Computed values

## one water molecule incorporated either molecularly or dissociatively (two OH) in amorphous InZnO of composition In:Zn = 2:1, mean of void-adjacent sites
HISS results
remark: a learned potential made the glass; not checked against measurements, and a related check on crystals missed
energy of two hydroxyls relative to the intact molecule: -0.72 eV